First-principles data

- self-adatom on Mo(321) precovered with 7.2 Cl atoms nm⁻², slab cell with a surface area of 1.11 nm²: rev-vdW-DF2 shortest bond from adsorbate Mo to surface Mo 2.50 angstrom
- Mo/N-terminated β-Mo2N(001) with adsorbed MoNF3: rev-vdW-DF2 shortest bond from adsorbate Mo to surface Mo 2.72 angstrom, nearest surface Mo distance from adsorbate F 2.10 angstrom, nearest surface Mo distance from adsorbate N 2.02 angstrom, largest Mo-F bond length inside the adsorbate 2.19 angstrom, molybdenum–nitrogen bond length in the adsorbate 1.75 angstrom